Compound  Symmetry  System  Method  Remark  Highest transition-state energy, with the substitutional dopant as the zero of energy [eV]
Ta  P42/mnm  Cu migration by the interstitial mechanism  RPBE on r2SCAN geometries  the same calculation in r2SCAN missed its lab check  3.01
hexagonal titanium (Ti)  P63/mmc, hexagonal  interstitial Si (Si_i) diffusion  r²SCAN  this method missed its lab check  2.60